DFT results

crystal, functional, remark, κ at room temperature in the Allen-Feldman model [W/m·K], thermal diffusivity α at room temperature [mm²/s]
non-crystalline 95SiO2-5GeO2 (mol%), r2SCAN+rVV10, a learned potential made the glass; the cells have voids; this method failed its lab check; its conductivities tend to be low, 0.910, 0.572
non-crystalline 83.2HfO2-8.1Al2O3-8.6ZrO2 (mol%), r2SCAN+rVV10, a learned potential made the glass; this method failed its lab check; its conductivities tend to be low, 0.860, 0.336
non-crystalline Ga24Sb9Se67, r2SCAN+rVV10, a learned potential made the glass; this method failed its lab check; its conductivities tend to be low, 0.169, 0.120
non-crystalline 78.6Al2O3-21.4HfO2 (mol%), r2SCAN+rVV10, a learned potential made the glass; this method failed its lab check; its conductivities tend to be low, 1.27, 0.511
non-crystalline Ge36Si14Se50, r2SCAN+rVV10, a learned potential made the glass; this method failed its lab check; its conductivities tend to be low, 0.187, 0.131
non-crystalline 51GeO2-49TiO2 (mol%), r2SCAN+rVV10, a learned potential made the glass; this method failed its lab check; its conductivities tend to be low, 0.802, 0.364
non-crystalline 66.3SnO2–14.1Ga2O3–8.6In2O3–11ZnO (mol%), r2SCAN+rVV10, a learned potential made the glass; this method failed its lab check; its conductivities tend to be low, 0.842, 0.332
non-crystalline 68SnO2–23ZnO–9HfO2 (mol%), r2SCAN+rVV10, a learned potential made the glass; this method failed its lab check; its conductivities tend to be low, 0.794, 0.319
amorphous Hf85Ba15 oxide, r2SCAN+rVV10, a learned potential made the glass; this method failed its lab check; its conductivities tend to be low, 0.710, 0.303
non-crystalline 40.8Nb2O5–49.3SiO2–9.9TiO2 (mol%), r2SCAN+rVV10, a learned potential made the glass; this method failed its lab check; its conductivities tend to be low, 0.718, 0.380
non-crystalline 66.7Ta2O5-33.3PbO (mol%), r2SCAN+rVV10, a learned potential made the glass; this method failed its lab check; its conductivities tend to be low, 0.580, 0.274
amorphous H50Si32N18 at 1.859 g/cm³, r2SCAN+rVV10, a learned potential made the glass; this method failed its lab check; its conductivities tend to be low, 0.503, 0.281
non-crystalline Si0.72Y0.28O0.709N0.768, r2SCAN+rVV10, a learned potential made the glass; this method failed its lab check; its conductivities tend to be low, 0.895, 0.429
non-crystalline Zr0.62Hf0.38O1.042N0.639, r2SCAN+rVV10, a learned potential made the glass; this method failed its lab check; its conductivities tend to be low, 0.902, 0.371
non-crystalline 69.2Ta2O5–17.8La2O3–13.1SiO2 (mol%), r2SCAN+rVV10, a learned potential made the glass; this method failed its lab check; its conductivities tend to be low, 0.657, 0.297
non-crystalline Ge34Sb19Te47, r2SCAN+rVV10, a learned potential made the glass; this method failed its lab check; its conductivities tend to be low, 0.159, 0.125
amorphous Si74C13N13 at 2.398 g/cm³, r2SCAN+rVV10, a learned potential made the glass; this method failed its lab check; its conductivities tend to be low, 0.784, 0.441
non-crystalline 84.7HfO2-5.8Y2O3-9.5TiO2 (mol%), r2SCAN+rVV10, a learned potential made the glass; this method failed its lab check; its conductivities tend to be low, 0.845, 0.333
non-crystalline Ge12Se50Te38, r2SCAN+rVV10, a learned potential made the glass; this method failed its lab check; its conductivities tend to be low, 0.127, 0.105
non-crystalline 71ZrO2–16.1Nb2O5–12.9Al2O3 (mol%), r2SCAN+rVV10, a learned potential made the glass; this method failed its lab check; its conductivities tend to be low, 1.01, 0.409
non-crystalline 77.3SnO2-17.8In2O3-4.9Ga2O3 (mol%), r2SCAN+rVV10, a learned potential made the glass; this method failed its lab check; its conductivities tend to be low, 0.822, 0.331
non-crystalline 46.2SiO2–18.3La2O3–35.5ZrO2 (mol%), r2SCAN+rVV10, a learned potential made the glass; this method failed its lab check; its conductivities tend to be low, 0.681, 0.323
non-crystalline Si54B34C12 (2.315 g/cc), r2SCAN+rVV10, a learned potential made the glass; this method failed its lab check; its conductivities tend to be low, 0.809, 0.412
non-crystalline As38Se62, r2SCAN+rVV10, a learned potential made the glass; this method failed its lab check; its conductivities tend to be low, 0.154, 0.114
non-crystalline 63HfO2–19.9Al2O3–17.1Ta2O5 (mol%), r2SCAN+rVV10, a learned potential made the glass; this method failed its lab check; its conductivities tend to be low, 0.796, 0.323
amorphous Ti48La35Hf17 oxide, r2SCAN+rVV10, a learned potential made the glass; this method failed its lab check; its conductivities tend to be low, 0.818, 0.339
non-crystalline 71.8HfO2–10.5La2O3–17.7TiO2 (mol%), r2SCAN+rVV10, a learned potential made the glass; this method failed its lab check; its conductivities tend to be low, 0.822, 0.334
non-crystalline Si0.71Ca0.29O0.437N0.849, r2SCAN+rVV10, a learned potential made the glass; this method failed its lab check; its conductivities tend to be low, 0.987, 0.484
amorphous Si49H24N15C12 at 2.322 g/cm³, r2SCAN+rVV10, a learned potential made the glass; this method failed its lab check; its conductivities tend to be low, 0.713, 0.380
non-crystalline Hf0.6Y0.22Al0.18O1.309N0.327, r2SCAN+rVV10, a learned potential made the glass; this method failed its lab check; its conductivities tend to be low, 0.793, 0.330
non-crystalline As23Sb23Se54, r2SCAN+rVV10, a learned potential made the glass; this method failed its lab check; its conductivities tend to be low, 0.159, 0.118
non-crystalline As33Sb26Se41, r2SCAN+rVV10, a learned potential made the glass; this method failed its lab check; its conductivities tend to be low, 0.155, 0.114